Calculated properties

B3LYP-D4/C-PCM run on fourth transition state in the aqueous cleavage of the Si-C bond of SiF3-C(SiH3)3 (a cluster model of SiC or SiCO) by HF2⁻, 3 further explicit waters, etchant at 1 mol/L, associative path; at this point: 2 H transfers finished: Si–C_LG distance (LG: leaving group) = 5.921 Å, unsigned wavenumber of the imaginary mode = 133 cm^-1
harmonic transition-state theory on RPBE//rev-vdW-DF2 run on the reaction Ru(dmpd)2* → Ru(CH3C(CH)CHC(CH2)CH3)(dmpd)* + H* on Ru(10-15) precovered with 5.9 NH per nm², 1.69 nm² cell, dmpd: 2,4-dimethylpentadienyl (remark: the layer rearranges into a higher form than its reference, and a lower one may exist; the search may have missed a lower arrangement of the layer; may be too fast, as any rise to the separated fragments isn't counted) finished: log10 γ (reaction probability per gas-phase collision with the surface, no blocking by the layer, 300 °C) = -23.3
r2SCAN on HSE06 geometries run on m-zirconium oxide, gallium–niobium complex (Ga_Zr–Nb_Zr), charge -1, spin 1/2, about C1 symmetry, nucleus: Nb with 7 O at 1.99 to 2.28 Å, part of the defect and with the most spin (remark: transition-metal guests' couplings missed their lab check; the orbital term is left out, and may be large; in a test radical the isotropic part was over 25% off the all-electron value) finished: anisotropic hyperfine constant b of ⁹³Nb (A∥ = a + 2b) = 96.0 MHz
PBE0-D3(BJ) on r2SCAN+rVV10 geometries run on amorphous SiBCN containing 8 atomic percent hydrogen (modeled as Si28B24N54C8H10), reaction Si-N + CH3OH → Si-OCH3 + H-N of one molecule with one Si-N bond, a single typical 1.79 Å bond between the attacked Si (bound to 4 N) and the leaving N (bound to 3 Si, angles to the bond 114° and 132°) (remark: the glass is a bond-switching model; this glass's gap and easiest reactions may be those of defects) finished: calculated Eg (Γ point, unreacted cell without the molecule) = 4.09 eV, calculated Eg(Γ) of the cell in the reactant complex = 4.08 eV